Ba4Cu2O7 [P21/c], (100) surface, ending in Ba2O2 over Cu2O3, from the bulk band edges by r²SCAN -> IP 3.02 eV
magnesia (MgO) [Fm-3m, cubic], (210) surface plane, half a layer of MgO termination above MgO, from the bulk band edges by HSE06 -> IP 6.24 eV; vs experiment: MgO (Fm-3m): ionisation energy 6.7 eV (MIES)